{"formula": "Te-As-In glass (38 at.% As and 12 at.% In, balance Te)", "xc": "r2SCAN+rVV10", "remark": "a learned potential made the glass", "density [g/cm³]": 5.450, "Young's modulus [GPa]": 22.6, "mean coordination": 2.84, "mean bond length [Å]": 2.704, "formation energy [eV/atom]": -0.00971}
{"formula": "amorphous In50Sn25W18Ga7 oxide", "xc": "r2SCAN+rVV10", "remark": "a learned potential made the glass", "density [g/cm³]": 6.775, "Young's modulus [GPa]": 96.9, "mean coordination of the cations": 5.63, "mean bond length [Å]": 2.071, "formation energy [eV/atom]": -1.90}
{"formula": "Fe-Co-B glass (34 at.% Co and 22 at.% B, balance Fe)", "xc": "r2SCAN", "remark": "a learned potential made the glass", "density [g/cm³]": 7.719, "mean coordination": 12.2, "mean bond length [Å]": 2.434, "formation energy [eV/atom]": -0.000915}
{"formula": "lanthanum titanium zirconium oxide glass (La₀.₃₈Ti₀.₃₃Zr₀.₂₉O₁.₈₁)", "xc": "r2SCAN+rVV10", "remark": "a learned potential made the glass", "density [g/cm³]": 5.324, "Young's modulus [GPa]": 99.9, "mean coordination of the cations": 6.37, "mean bond length [Å]": 2.238, "formation energy [eV/atom]": -3.63}
{"formula": "silicon barium oxide glass (Si₀.₆₈Ba₀.₃₂O₁.₆₈)", "xc": "r2SCAN+rVV10", "remark": "a learned potential made the glass", "density [g/cm³]": 3.660, "Young's modulus [GPa]": 62.0, "mean coordination of the cations": 5.23, "mean bond length [Å]": 2.210, "formation energy [eV/atom]": -3.13}
{"formula": "tin zinc tungsten oxide glass (Sn₀.₄₅Zn₀.₄W₀.₁₅O₁.₇₅)", "xc": "r2SCAN+rVV10", "remark": "a learned potential made the glass", "density [g/cm³]": 6.466, "Young's modulus [GPa]": 103, "mean coordination of the cations": 5.22, "mean bond length [Å]": 2.010, "formation energy [eV/atom]": -1.81}
{"formula": "aluminum barium phosphorus oxide glass (Al₀.₅₂Ba₀.₂₅P₀.₂₃O₁.₆₀₅)", "xc": "r2SCAN+rVV10", "remark": "a learned potential made the glass", "density [g/cm³]": 3.607, "Young's modulus [GPa]": 58.0, "mean coordination of the cations": 5.13, "mean bond length [Å]": 2.154, "formation energy [eV/atom]": -3.10}
{"formula": "W-Te-O glass (cation ratio W:Te = 11:89)", "xc": "r2SCAN+rVV10", "remark": "a learned potential made the glass", "density [g/cm³]": 5.803, "Young's modulus [GPa]": 46.7, "mean coordination of the cations": 4.30, "mean bond length [Å]": 1.965, "formation energy [eV/atom]": -1.25}
{"formula": "indium gallium zinc tin oxide glass (In₀.₃₆Ga₀.₂₅Zn₀.₂₅Sn₀.₁₄O₁.₄₄₅)", "xc": "r2SCAN+rVV10", "remark": "a learned potential made the glass", "density [g/cm³]": 6.213, "Young's modulus [GPa]": 111, "mean coordination of the cations": 5.07, "mean bond length [Å]": 2.049, "formation energy [eV/atom]": -1.79}
{"formula": "amorphous Ge19Te44S37", "xc": "r2SCAN+rVV10", "remark": "a learned potential made the glass", "density [g/cm³]": 4.260, "Young's modulus [GPa]": 17.8, "mean coordination": 2.44, "mean bond length [Å]": 2.459, "formation energy [eV/atom]": -0.0978}
{"formula": "boron aluminum zirconium oxide glass (B₀.₆₂Al₀.₃₃Zr₀.₀₅O₁.₅₂₅)", "xc": "r2SCAN+rVV10", "remark": "a learned potential made the glass", "density [g/cm³]": 2.452, "Young's modulus [GPa]": 62.6, "mean coordination of the cations": 3.73, "mean bond length [Å]": 1.617, "formation energy [eV/atom]": -2.79}
{"formula": "Co-Fe-Ta-B glass (24 at.% Fe, 20 at.% Ta and 7 at.% B, balance Co)", "xc": "r2SCAN", "remark": "a learned potential made the glass", "density [g/cm³]": 10.86, "mean coordination": 12.4, "mean bond length [Å]": 2.582, "formation energy [eV/atom]": 0.0413}
{"formula": "(Sn₀.₇₇Zr₀.₂₃)O₂ glass", "xc": "r2SCAN+rVV10", "remark": "a learned potential made the glass", "density [g/cm³]": 6.245, "Young's modulus [GPa]": 126, "mean coordination of the cations": 6.04, "mean bond length [Å]": 2.087, "formation energy [eV/atom]": -2.17}
{"formula": "titanium tantalum oxide glass (Ti₀.₆₁Ta₀.₃₉O₂.₁₉₅)", "xc": "r2SCAN+rVV10", "remark": "a learned potential made the glass", "density [g/cm³]": 5.712, "Young's modulus [GPa]": 107, "mean coordination of the cations": 5.69, "mean bond length [Å]": 1.952, "formation energy [eV/atom]": -3.17}
{"formula": "Hf₂₆.₄La₁₄.₂O₂₉.₇N₂₉.₇ glass", "xc": "r2SCAN+rVV10", "remark": "a learned potential made the glass", "density [g/cm³]": 8.376, "Young's modulus [GPa]": 113, "mean coordination of the cations": 5.76, "mean bond length [Å]": 2.274, "formation energy [eV/atom]": -2.68}
{"formula": "amorphous Ge17As6Se57Te20", "xc": "r2SCAN+rVV10", "remark": "a learned potential made the glass", "density [g/cm³]": 4.533, "Young's modulus [GPa]": 14.9, "mean coordination": 2.41, "mean bond length [Å]": 2.457, "formation energy [eV/atom]": -0.0788}
{"formula": "hafnium lanthanum titanium scandium oxide glass (Hf₀.₃₉La₀.₃Ti₀.₁₈Sc₀.₁₃O₁.₇₈₅)", "xc": "r2SCAN+rVV10", "remark": "a learned potential made the glass", "density [g/cm³]": 6.772, "Young's modulus [GPa]": 118, "mean coordination of the cations": 6.31, "mean bond length [Å]": 2.210, "formation energy [eV/atom]": -3.70}
{"formula": "aluminum silicon titanium oxide glass (Al₀.₆₂Si₀.₂Ti₀.₁₈O₁.₆₉)", "xc": "r2SCAN+rVV10", "remark": "a learned potential made the glass", "density [g/cm³]": 3.138, "Young's modulus [GPa]": 123, "mean coordination of the cations": 4.63, "mean bond length [Å]": 1.802, "formation energy [eV/atom]": -3.15}
{"formula": "Co-B-Fe-Zr glass (15 at.% B, 8 at.% Fe and 7 at.% Zr, balance Co)", "xc": "r2SCAN", "remark": "a learned potential made the glass", "density [g/cm³]": 8.181, "mean coordination": 12.2, "mean bond length [Å]": 2.489, "formation energy [eV/atom]": -0.0156}
{"formula": "tantalum lanthanum aluminum oxide glass (Ta₀.₇₂La₀.₁₆Al₀.₁₂O₂.₂₂)", "xc": "r2SCAN+rVV10", "remark": "a learned potential made the glass", "density [g/cm³]": 7.222, "Young's modulus [GPa]": 93.7, "mean coordination of the cations": 5.96, "mean bond length [Å]": 2.074, "formation energy [eV/atom]": -3.18}
{"formula": "lanthanum titanium aluminum oxide glass (La₀.₆₈Ti₀.₂₅Al₀.₀₇O₁.₆₂₅)", "xc": "r2SCAN+rVV10", "remark": "a learned potential made the glass", "density [g/cm³]": 5.657, "Young's modulus [GPa]": 90.0, "mean coordination of the cations": 6.34, "mean bond length [Å]": 2.342, "formation energy [eV/atom]": -3.63}
{"formula": "niobium silicon titanium oxide glass (Nb₀.₄Si₀.₃₂Ti₀.₂₈O₂.₂)", "xc": "r2SCAN+rVV10", "remark": "a learned potential made the glass", "density [g/cm³]": 3.492, "Young's modulus [GPa]": 77.0, "mean coordination of the cations": 4.96, "mean bond length [Å]": 1.849, "formation energy [eV/atom]": -2.98}
{"formula": "As-Se-Ga glass (33 at.% Se and 27 at.% Ga, balance As)", "xc": "r2SCAN+rVV10", "remark": "a learned potential made the glass", "density [g/cm³]": 4.849, "Young's modulus [GPa]": 37.2, "mean coordination": 3.21, "mean bond length [Å]": 2.469, "formation energy [eV/atom]": -0.277}
{"formula": "Se-Ge-Te glass (31 at.% Ge and 9 at.% Te, balance Se)", "xc": "r2SCAN+rVV10", "remark": "a learned potential made the glass", "density [g/cm³]": 4.341, "Young's modulus [GPa]": 16.4, "mean coordination": 2.63, "mean bond length [Å]": 2.412, "formation energy [eV/atom]": -0.162}